LiRhHfO4 (Imma) by HSE06 hybrid DFT → formation energy -2.32 eV per atom
Rb4BaF5 (I4/m) by r2SCAN meta-GGA → formation energy -2.87 eV per atom
Hf5ZnSb2 (I4/mcm) by r2SCAN meta-GGA → formation energy -0.50 eV per atom
BaPdIn6 (P4/mmm) by r2SCAN meta-GGA → formation energy -0.49 eV per atom
MgCdZn2S4 (I-42m) by r2SCAN meta-GGA → formation energy -1.09 eV per atom
Zr2AlN (P6_3/mmc) by r2SCAN meta-GGA → formation energy -1.20 eV per atom
Ag2Ga2SeS3 (C2) by r2SCAN meta-GGA → formation energy -0.61 eV per atom
Ca3Bi2O7 (Cmc2_1) by r2SCAN meta-GGA → formation energy -2.16 eV per atom
TiSn2O4 (P4_2/mbc) by HSE06 hybrid DFT → formation energy -2.06 eV per atom
Nb2Sb4O11 (P-1) by r2SCAN meta-GGA → formation energy -2.00 eV per atom
tantalum triselenide (TaSe3) (P2_1/m) by r2SCAN+rVV10 → formation energy -0.76 eV per atom
Ta2Be3Zn (R-3m) by r2SCAN+rVV10 → formation energy -0.19 eV per atom